N12-SX gives the NaAcTe2(11-20) surface (R-3m) (4.7 Å thick layer) an electron affinity of 2.1 eV.
r²SCAN predicts that neutral Ga on the As site (Ga_As) (site 1 of 3) in Ga6NP2As3 (C2) (36-atom supercell, referenced to the pure elements) (remark: doubtful: it includes the strain energy of another functional's geometry) has a defect formation energy of 2.2 eV.
HSE gives Mn substituting for Ag (Mn_Ag) in Ag2CdGeS4 (I-42m) (1/8 substitution) (remark: doubtful: the moment doesn't fit the electron count, so bands are partly filled on this k-mesh) a calculated widest gap near the Fermi level of 1.461 eV, a calculated gap between filled and empty levels of 0.000 eV, a net spin moment of the cell of 4.749 μB and a largest spin moment on one atom of 4.440 μB. In experiments on undoped Ag2CdGeS4 (orthorhombic, Pna2_1, Pna21), the band gap is 2.32 eV.
GGA-PBEsol gives the Ta2BP(11-20) surface (P6_3/mmc) (5.0 Å thick layer) a surface energy of 3.3 J/m².
GGA-PBEsol predicts that BaPtTe (Cmcm) has a shear modulus (Hill average) of 28.13 GPa, a Young's modulus (Hill average) of 73.73 GPa, a Poisson's ratio (Hill average) of 0.311, a longitudinal speed of sound in a polycrystal of 3.362 km/s, a transverse speed of sound in a polycrystal of 1.762 km/s and an elastic Debye temperature of 193.0 K.
rMS-RPBEl predicts that LaCe2Sn3Bi6 (C2/m) (remark: doubtful: it includes the strain energy of another functional's geometry) has an energy of formation of -0.5 eV per atom.
WC gives a neutral K vacancy (next to 6 K and 4 Tl) in KTl (Cmce) (24-atom cell) (remark: doubtful) a net spin moment of the cell of 0.189 μB and a largest spin moment on one atom of 0.022 μB.
r²SCAN gives Ni5Pd3B4 (Cm) an energy of formation of -0.2 eV per atom.
PET-MAD-S 1.6 (machine-learned potential) gives a neutral Mo vacancy (site 1 of 2) in HfTiMo2N2 (Pm) (24-atom cell, from the pure elements) a defect formation energy of 2.2 eV.
vdW-DF3-opt2 gives Ti3MoCu2 (P4/mmm) a calculated band gap of 0.0 eV.
r²SCAN predicts that InGa3N2As2 (Pm) has a lattice constant a of 6.074 Å, a lattice constant b of 3.658 Å and a lattice constant c of 6.389 Å.
r²SCAN predicts that a slab cut parallel to the (010) plane of InSn5 (~14 Å thick ({110} of the parent tetragonal lattice), outermost Sn replaced by Pb) has a work function of 3.7 eV.
GGA-PBEsol gives the BaAlSnH(11-20) surface (P3m1) (11.4 Å thick layer) a surface energy of 0.8 J/m².
HSE predicts that a slab cut parallel to the (101) plane of La3Ti2N6 (~8 Å thick, indexed on the ordered crystal's axes, outermost Ti replaced by Cr) has a largest spin moment on one atom of 1.374 μB.
HSE gives the (100) surface of ScZrIn (I4mm) (4.9 Å film) a density of states within about 0.2 eV of the Fermi level of 0.924 states/eV per atom.
r2SCAN+D3(BJ)+SOC predicts that the LaRhSi(001) surface (P2_13) (6.3 Å thick layer) has a work function of 3.3 eV.
DFT-LDA gives the SnGe2SeTe2(010) surface (Cm) (6.3 Å thick layer) an ionization potential of 4.8 eV.
r²SCAN gives the NbCo2Al3(110) surface (P4/mmm) (6.0 Å thick layer) a surface energy of 2.3 J/m².
GGA-PBEsol gives PdPbF6 (R-3m) a mean electron mass of 0.66 electron masses.
r²SCAN gives Ni substituting for Si (Ni_Si) (site 2 of 2) in 4H-SiC (P6_3mc) (1/16 substitution) a substitution energy of 4.2 eV.
r²SCAN predicts that Ca2Bi2Te3SeBr2 (Cm) has a density of 5.239 g/cm³, a mean distance to the nearest neighbour of 2.890 Å, a lattice constant a of 14.63 Å, a lattice constant b of 4.316 Å, a lattice constant c of 11.29 Å and a β of the conventional cell of 95.43 °.
HISS gives the W4Mn(100) surface (I4/m) (10.3 Å thick layer) (remark: doubtful: it includes the strain energy of another functional's geometry) a surface energy of 3.3 J/m².
HSE predicts that MgHg3STe3 (Amm2) has an energy of formation of -0.4 eV per atom.
PBEsol+DMFT gives Si substituting for P in BaNi2P2O8 (R-3) (1 in 8) (remark: not the ground state) a largest lasting moment of a d shell in the paramagnet of 1.864 μB and a largest instantaneous moment of a d shell of 1.901 μB.